Simulation summary

| Compound | Case | Theory | Cu-Cu bond length (min) [Å] | Largest bonded Cu–Cu distance [Å] | Copper–antimony bond distance to the adsorbate [Å] |
|---|---|---|---|---|---|
| pristine Cu(111) | surface Cu atom (bonded to 9 Cu, and to Sb of the adsorbate; level with the adsorbate-free surface's top heavy atom; one of 3 alike) beside intact adsorbed SbMe3, adsorbed at a surface density of 1.14 × 10¹⁴ per cm² | r²SCAN+rVV10 | 2.49 | 2.54 | 2.72 |